Simulation summary

[r2SCAN+rVV10] AlSbI6 [P21/m], (011)-oriented surface (remark: perhaps lowered by a distortion): surface energy = 0.02 J/m2
[DFT (r2SCAN)] La4Ti3O12 [R-3], (0001) surface: surface energy = 0.92 J/m2
[r2SCAN+rVV10] K2Nb3Br9 [C2/m], (021) surface: surface energy = 0.24 J/m2
[r2SCAN+D4] As8Te3 [R-3m], (0001)-oriented surface: surface energy = 0.18 J/m2
[DFT (r2SCAN)] spinel Cu2GeO4 [I41/amd], (001) surface: surface energy = 1.23 J/m2
[r2SCAN+rVV10] silver tin selenide (Ag2SnSe3) [Cc], (021)-oriented surface (remark: may be polar): surface energy = 0.45 J/m2
[DFT (r2SCAN)] cerium ruthenium boride (CeRuB2) [Pnma], (111)-oriented surface: surface energy = 2.00 J/m2
[DFT (r2SCAN)] Mg-Au-Zn compound Mg3Au6Zn [P21/m], (20-1)-oriented surface: surface energy = 0.92 J/m2
[DFT (r2SCAN)] KB6 [Pm-3m], (100) surface: surface energy = 1.34 J/m2
[DFT (r2SCAN)] Pt-Ga compound Pt7Ga [Fm-3m], (110)-oriented surface: surface energy = 1.79 J/m2
[DFT (r2SCAN)] MgCa2AsN [P21/m], (001)-oriented surface: surface energy = 0.73 J/m2
[DFT (r2SCAN)] Ti2ON [P4/mmm], (110)-oriented surface: surface energy = 1.15 J/m2
[DFT (r2SCAN)] Ti-Ga compound Ti5Ga3 [I4/mcm], (101)-oriented surface: surface energy = 1.91 J/m2
[DFT-PBEsol] La17Sc6SbO36 [P1], (-111) surface (remark: may be polar): surface energy = 0.98 J/m2
[DFT-PBEsol] NaCl-type scandium arsenide, (100)-oriented surface: surface energy = 0.79 J/m2
[DFT (r2SCAN)] yttrium ruthenium telluride (Y7Ru2Te2) [Imm2], (031)-oriented surface: surface energy = 0.86 J/m2